First-principles data

[r2SCAN meta-GGA] 1T-cobalt diselenide, 2D form, 3-layer stack: average DOS within approximately ±0.2 eV of the Fermi level = 0.602 states/eV per atom
[optB88-vdW] Cs2OsCl4Br2 (I4/mmm), neutral Cl_Br defect, supercell size: 36 atoms: average DOS within approximately ±0.4 eV of the Fermi level = 0.472 states/eV per atom, spin polarisation near the Fermi level = -81.21 %, net spin magnetisation per cell = 7.913 μ_B, largest local magnetic moment (spin contribution) = 1.298 μ_B
[AM05] (010)-oriented Ga4P3Sb surface (Cm), 7.9 Å slab (remark: doubtful: it includes the strain energy of another functional's geometry): surface energy per unit area = 0.6 J/m^2
[r2SCAN meta-GGA] (100)-oriented Ti2Pd2In surface (P4/mbm), 7.4 Å slab: WF = 4.0 eV